Q: What does detailed balance with unit sticking on optB88-vdW//rev-vdW-DF2 give for NHNH* on Mo(111) (remark: the same calculation in rev-vdW-DF2 missed its lab check on binding energies)?
A: The log10 of the desorption rate constant in s⁻¹ (200 °C) is -14.1, the log10 of the desorption rate constant in s⁻¹ (300 °C) is -8.7 and the log10 of the desorption rate constant in s⁻¹ (400 °C) is -4.9.